Computed values

1. Ti3Mo5 in Fmmm: HSE06 (remark: without LO-TO splitting) highest zone-center phonon frequency 323 cm⁻¹
2. intermetallic AgSn₂ in Fm-3m, using the CuSn₂ cell parameters: r2SCAN (remark: without LO-TO splitting) highest zone-center phonon frequency 155 cm⁻¹
3. ordered Ba₀.₅Ca₀.₅SnO₃ in Imm2: r2SCAN (remark: without LO-TO splitting) highest zone-center phonon frequency 745 cm⁻¹
4. rhodium(III) bromide in C2/m, 4 GPa: rVV10 (remark: without LO-TO splitting) highest zone-center phonon frequency 247 cm⁻¹
5. tantalum iridium silicide TaIrSi in F-43m: WC (remark: without LO-TO splitting) highest zone-center phonon frequency 285 cm⁻¹
6. intermetallic CaIrRuSn₂ in I-4m2: LDA (remark: without LO-TO splitting) highest zone-center phonon frequency 249 cm⁻¹
7. intermetallic La₂RhGa in Amm2: SevenNet-l3i5 (machine-learned potential) (remark: doubtful: it relaxed to a cell whose proportions differ from the given one's by over 8%; without LO-TO splitting) highest zone-center phonon frequency 163 cm⁻¹
8. calcium lanthanum titanium oxide CaLaTi₂O₆ in R32: PBEsol (remark: without LO-TO splitting) highest zone-center phonon frequency 733 cm⁻¹
9. ScMoV4 in F-43m: PET-OMAD-S (machine-learned potential) (remark: without LO-TO splitting) highest zone-center phonon frequency 352 cm⁻¹
10. ordered In₀.₈Al₀.₂As₀.₆Sb₀.₄ in R3m, +0.75% equibiaxial strain in (0001): r2SCAN (remark: without LO-TO splitting) highest zone-center phonon frequency 316 cm⁻¹
11. hafnium silicide Hf₃Si₂ in P4/mbm, biaxially strained by +1% in the (001) plane, cell otherwise fixed: r2SCAN (remark: without LO-TO splitting) highest zone-center phonon frequency 399 cm⁻¹
12. Cs3Li3Bi2 in R-3m: r2SCAN (remark: without LO-TO splitting) highest zone-center phonon frequency 421 cm⁻¹